formula, symmetry, functional, lowest optical phonon frequency at Γ (imaginary shown as negative) [cm⁻¹]
Sn3S2Se4, P3m1, rVV10, 21.35